Computed values

DFT-PBEsol predicts that Ni2InSb in Immm (remark: doubtful) has an average volume per atom of 15.9 Å^3/atom.
DFT-PBEsol gives Hf3Zr3Al2N2 in Amm2 (+1.2% biaxial strain in the (100) plane) an electronic DOS in a window of about ±0.2 eV centered on the Fermi energy of 0.522 states/eV per atom, an E(ε) − E(0) of 4.034 meV per atom and a mean in-plane stress σ_∥ (positive = tensile) of 3.323 GPa.
DFT-r2SCAN predicts that HAlO2 in Pmn2_1 has a lowest Γ-point phonon frequency excluding acoustic modes (imaginary reported as negative) of 286.5 cm-1, a ⟨ε_∞⟩ of 3.009 and a long-wavelength index of refraction (isotropic average) of 1.735. Experiment gives HAlO2 (phase not stated) a refractive index of 1.65 (at 589 nm, mean index; made by steam hydration of Al2O3; neither diaspore nor boehmite).
PET-OMAD-S+D3(BJ) (machine-learned potential) gives BaAg2S2 in P-3m1 an elastic constant C44 of 10.89 GPa, a Poisson's ratio ν_H in the Hill approximation of 0.374, a polycrystalline P-wave velocity of 3.818 km s⁻¹, a polycrystalline shear wave velocity of 1.713 km s⁻¹ and a Debye temperature Θ_D from the average sound velocity of 205.6 K.
HSE06@PBE gives a 2D slab of ordered SnS0.5Se0.5 (uniaxial strain of +2.4% parallel to the shortest primitive vector, no Poisson relaxation) a computed bandgap energy of 1.22 eV.
DFT-PBE predicts that Cs2AgSbI6 in Fm-3m has a harmonic average of the effective mass of holes over crystal directions of 0.331 m₀.
PET-OMat-S (machine-learned potential) predicts that TaSi4C5 in R3m has an elastic constant C44 of 63.57 GPa, a Poisson's ratio ν_H in the Hill approximation of 0.265, a polycrystalline P-wave velocity of 8.194 km s⁻¹, a polycrystalline shear wave velocity of 4.636 km s⁻¹ and a Debye temperature Θ_D from the average sound velocity of 685.2 K.
DFT-r2SCAN gives KBiO2 in R-3m an electron effective mass of 0.37 m₀.
DFT-PBE predicts that chromium monoselenide in P6_3/mmc (remark: not the ground state) has a net spin moment of 1.64 μB per atom.
PBE+U gives Y2LuMn3O9 in P6_3cm a net spin moment of 0.00 μB per atom.
DFT-PBE gives CoPtPd2Si4 in Pm an electronic DOS in a window of about ±0.2 eV centered on the Fermi energy of 0.277 states/eV per atom.
DFT-PBE gives GeC2O6 in C222 a formation energy of -0.87 eV per atom.